[r2SCAN+U] Pu2InNaCl8 in P2/m, monoclinic: quadrupole coupling size (In) = 70.0 MHz, highest NQR line (In) = 11.3 MHz